chalcopyrite MgGeP2
functional: r2SCAN
r2SCAN full-QHA average linear CTE at room temperature: 4.8 ppm/K
percentage of the positive CTE contribution offset by negative-Grüneisen modes at room temperature (r2SCAN): 23 %
lowest linear thermal expansion coefficient in any direction at room temperature (r2SCAN): 0.3 ppm/K
r2SCAN linear thermal expansion coefficient (LTEC) along the direction of maximum expansion at room temperature: 6.9 ppm/K